{"compound": "solid Ce(C5HMe4)3 (C5HMe4 has SMILES Cc1c(C)c(C)[cH-]c1C)", "system": "molecular crystal in the R-3 structure, primitive cell of 2 formula units", "method": "rev-vdW-DF2", "remark": "this method missed its lab check on differences between like compounds; melting and decomposition are ignored; this method overstates metal-organics' vapor pressures, on average over tenfold; this functional's sublimation energies depend on the pseudopotentials", "log10 of the vapor pressure in Pa (25 °C)": -8.9, "log10 of the vapor pressure in Pa (200 °C)": 0.8, "log10 of the vapor pressure in Pa (250 °C)": 2.3, "log10 of the vapor pressure in Pa (300 °C)": 3.6, "sublimation temperature at a vapor pressure of 1 Torr [K]": 516}
{"compound": "clean (0001)-oriented α-Al2O3 slab", "system": "reaction Al* + TiF4(g) → [1 Ti in Al's place, with 1 F adsorbed]* + AlF3(g) at a top Al atom (originally bonded to 3 O), 1.37 nm² surface cell", "method": "r2SCAN+rVV10", "remark": "not checked against measurements", "reaction energy of the conversion [eV]": -0.56}
{"compound": "clean NiSi(010) slab (Miller indices referred to the Pnma cell with b shortest)", "system": "surface Si atom (bonded to 4 Ni and Si, and to N of the adsorbate; 0.1 Å above the adsorbate-free surface's top heavy atom) beside reacted SiH(NMe2)3 (split into C6H18N3Si (on Si) and H (on Ni)), adsorption density 0.89 nm⁻²", "method": "RPBE ΔSCF on r2SCAN+rVV10 geometries", "remark": "its lab check passed, but had no case like this; the thin slab distorts; the surface is metastable, as it has a lower form; other products may be lower", "core-level Si 2p3/2 binding energy (from the Fermi level, calibrated to one measured line) [eV]": 99.87, "core-level Si 2p3/2 binding-energy shift (relative to the substrate's own line) [eV]": 0.19}
{"compound": "an O vacancy in amorphous In-Ga-Zn oxide (In:Ga:Zn = 1:1:2)", "method": "r²SCAN", "remark": "a learned potential made the glass; not checked against measurements; the RPA puts such levels lower in energy; some of its traps are shallow in r2SCAN, and may ionise in a larger cell", "standard deviation over sites of the transition level (+2/0) [eV]": 0.25, "standard deviation over sites of the transition level (+2/0, after any downhill hop at each charge) [eV]": 0.33, "standard deviation over sites of the transition level (+2/0, with both charges kept at one site) [eV]": 0.24}
{"compound": "model ruthenium native oxide, disordered RuO2 on Ru(0001), OH density 3.8 per nm²", "system": "reaction pyridine → C5H4N* + H* (by C-H scission), 1.57 nm² supercell", "method": "RPBE//r2SCAN+rVV10", "remark": "not checked against measurements; its electronic state is in doubt; one patch of a glass that a learned potential made", "reaction energy (from the separated reactants to the adsorbed products) [eV]": 1.26}
{"compound": "Pca21-phase HfO2 with Si on 6.25% of cation sites, the Si dopants taking adjacent cation planes normal to the polar phase's c axis in succession", "system": "variable-cell relaxation to zero stress, Hf30Si2O64 supercell", "method": "LDA", "mean static permittivity (at fixed strain)": 21.8, "static permittivity along the long axis a (at fixed strain)": 18.3, "static permittivity along b (at fixed strain)": 23.5, "static permittivity along the polar axis c (at fixed strain)": 23.5}
{"compound": "amorphous Si44O66 cell representing SiOₓ at x = 1.5", "system": "reaction Si-Si + HF → Si-F + H-Si of one molecule with one Si-Si bond, for a typical Si–Si bond of 2.33 Å, with 1 O and 3 Si neighbors on the attacked atom and 3 O and 1 Si on the leaving atom, whose other bonds make angles of 105°, 110° and 115° with this bond", "method": "r2SCAN+rVV10", "remark": "this method missed its lab check on reaction energies; the glass is a bond-switching model", "reaction energy (from the free gas and the empty glass, negative if favourable) [eV]": -0.82}
{"compound": "precursor complex in the gas-phase ligand metathesis of TiBr4 with SiH3N(CH3)2 yielding Ti(N(CH3)2)Br3 and SiH3Br", "system": "multiplicity = 1", "method": "PBE0-D3(BJ)//ωB97X-D3(BJ)", "remark": "not checked against measurements", "enthalpy at 298 K relative to the separated reactants [kJ/mol]": -36.8}
{"compound": "zinc blende Ga0.75Sc0.25N with In on 4.17% of the cation sites", "system": "stress-free, one quasi-random Ga34Sc12In2N48 cell", "method": "r2SCAN+rVV10", "remark": "not checked against measurements", "lattice constant a [Å]": 4.603}
{"compound": "P42/nmc-phase HfO2 whose cation sites are 3.12% Nb and whose anion sites are 1.56% N", "system": "zero stress, one Hf31NbO63N special quasirandom structure (SQS)", "method": "LDA", "remark": "not checked against measurements", "mean optical permittivity": 5.33}
{"compound": "gas-phase reaction GaH2F → GaHF + H", "method": "a collision-limit estimate on CCSD(T)//PBE0-D3(BJ)", "remark": "not checked against measurements", "log10 of an upper bound on the high-pressure rate constant in s⁻¹ (200 °C)": -20.1, "log10 of an upper bound on the high-pressure rate constant in s⁻¹ (300 °C)": -13.6, "log10 of an upper bound on the high-pressure rate constant in s⁻¹ (400 °C)": -9.1}
{"compound": "free-standing HfO2 slab (parent phase: tetragonal P42/nmc, orientation: (101), cation layers: 6)", "system": "orientation given for a 3.6 × 3.6 × 5.2 Å bulk cell, 1×2 slab cell, adsorbate-free", "method": "one-shot HSE06 on r2SCAN+rVV10 orbitals and geometries", "remark": "not checked against measurements; it may have no barrier to the lower form; only metastable; the k-mesh can miss a band edge", "electron affinity (from the bulk band edge, mean of both faces) [eV]": 1.95}
{"compound": "zincite (zinc oxide)", "system": "Cu interstitial, +1 charge state, 1 × 10²⁰ defects per cm³, excluding scattering by free carriers, isotropic average", "method": "HSE06 (partly with r2SCAN force constants) + T-matrix and Boltzmann transport", "remark": "the same calculation in r2SCAN missed its lab check on dopants that give free carriers; the defect's scattering is probably a little low", "lattice thermal conductivity at 300 K (with only the defect's force-constant change, as if it had no mass) [W/(m K)]": 36.0}
{"compound": "B2 TiRe", "system": "(110) single crystal, transport along [001], fully diffuse surface scattering (p = 0)", "method": "r2SCAN + a Boltzmann size-effect model", "remark": "not checked against measurements; its bulk resistivity comes from a calculation that missed its lab check", "thin-film resistivity at 295 K (5 nm thick) [μΩ cm]": 12.5, "thin-film resistivity at 295 K (10 nm thick) [μΩ cm]": 9.57, "thin-film resistivity at 295 K (20 nm thick) [μΩ cm]": 8.01}
{"compound": "gas-phase GeClI3 fragmenting into GeClI2 and atomic iodine", "method": "r2SCAN-D4//ωB97X-D3(BJ)", "remark": "not checked against measurements", "bond dissociation energy at 0 K [eV]": 2.24}
{"compound": "superlattice of alternating (111) layers of perovskite SrTiO3 and CaZrO3", "system": "3 and 1 cation planes in turn, stress-free, space group R3, pseudocubic axes a ≤ b ≤ c", "method": "r2SCAN+rVV10", "remark": "not checked against measurements", "lattice constant a [Å]": 3.938, "lattice constant b [Å]": 3.938, "lattice constant c [Å]": 3.938, "volume per formula unit [Å³]": 61.06, "mean bond angle at the anions that join octahedra [degrees]": 162.8, "largest deviation of a cell angle from 90° [degrees]": 0.2}
{"compound": "CH3CH2OH* + Cl* → CH3CH2O* + HCl* on Rh(111) (6.0 Cl/nm² precoverage)", "system": "surface cell area 1.01 nm²", "method": "r2SCAN+rVV10//rev-vdW-DF2", "remark": "the same calculation in rev-vdW-DF2 missed its lab check on clean surfaces' barriers; the slab's lower magnetic state isn't used", "activation barrier from the separately adsorbed reactants [eV]": 1.80, "reverse activation barrier from the separately adsorbed products [eV]": 0.70, "energy of the transition state less that on the clean surface, both relative to the gas [eV]": 0.44}
{"compound": "breaking of the silicon-silicon bond in Si(SiH3)F2-SiH3 (a molecular model of silicon) by liquid water", "system": "pure water, 3 explicit water molecules added, associative alternative to the lowest pathway identified", "method": "ωB97M-V/SMD//B3LYP-D4", "remark": "this method missed its lab check", "Gibbs energy barrier at 25 °C (largest rise from the reactants or any minimum reached first) [kJ/mol]": 81.4}
{"compound": "free-standing Hf0.5Zr0.5O2 slab (parent phase: tetragonal P42/nmc, orientation: (101), cation layers: 5)", "system": "indices in the a, b, c = 3.6, 3.6, 5.2 Å setting, Hf/Zr alternating plane by plane, after adsorption of 3 HCl per side per 45 Å² cell", "method": "r2SCAN+rVV10", "remark": "not checked against measurements; it may have no barrier to the lower form; only metastable", "surface stress along the cell's 7.16 Å edge (positive if tensile) [N/m]": -2.47, "surface stress perpendicular to the cell's 7.16 Å edge (positive if tensile) [N/m]": 0.01, "magnitude of the shear surface stress along the cell's 7.16 Å edge [N/m]": 0.63}
{"compound": "gaseous Si(SiH3)F", "system": "name: fluoro(silyl)silicon", "method": "binary-encounter-Bethe (BEB) theory on Hartree-Fock orbitals with an ωB97M-V threshold", "remark": "not checked against measurements", "total electron-impact ionization cross section at 10 eV [Å²]": 0.400, "total electron-impact ionization cross section at 12 eV [Å²]": 0.937, "total electron-impact ionization cross section at 15 eV [Å²]": 1.99, "total electron-impact ionization cross section at 20 eV [Å²]": 3.95, "total electron-impact ionization cross section at 30 eV [Å²]": 6.65, "total electron-impact ionization cross section at 50 eV [Å²]": 8.42}
{"compound": "gaseous Mo(C2H4)(CO)3", "system": "name: tricarbonyl(ethylene)molybdenum", "method": "binary-encounter-Bethe (BEB) theory on Hartree-Fock orbitals with an ωB97M-V threshold", "remark": "not checked against measurements; Hartree-Fock's electronic state may differ from DFT's", "peak total electron-impact ionization cross section [Å²]": 18.6, "electron energy at the peak of the ionization cross section [eV]": 82}
{"compound": "native oxide of molybdenum, modeled as amorphous MoO3 with 4.1 OH per nm²", "system": "reaction C3H9OSi* + H2O → C3H10OSi + OH* at a full inhibitor layer of (dimethylamino)trimethylsilane (bound by SiMe3(NMe2) + H* → SiC3H9* + C2H7N; 2.7 per nm²), surface cell area 1.46 nm², p = 10 Pa", "method": "transition-state theory on optB88-vdW//r2SCAN+rVV10", "remark": "r2SCAN+rVV10 missed its lab check on layers' densities and losses; one patch of a glass that a learned potential made", "Arrhenius activation energy of desorption of the gaseous product (250 °C) [eV]": 0.83, "log10 of the rate constant of desorption of the gaseous product in s⁻¹ (250 °C)": 10.8}
{"compound": "In-doped wurtzite AlN with In on 8.33% of cation sites", "system": "(0001) film biaxially strained by +2%, one Al44In4N48 SQS, P reversal in 48 f.u., lowest path found, path unconstrained", "method": "GGA-PBEsol", "remark": "not checked against measurements", "switching barrier [meV per formula unit]": 82.9}
{"compound": "the gas-phase reaction ReI6 → ReI5 + I", "method": "a collision-limit estimate on PBE0-D3(BJ)", "remark": "not checked against measurements; the functionals disagree widely; a species has a lower, rearranged form", "log10 of an upper bound on the high-pressure rate constant in s⁻¹ (200 °C)": 12.3}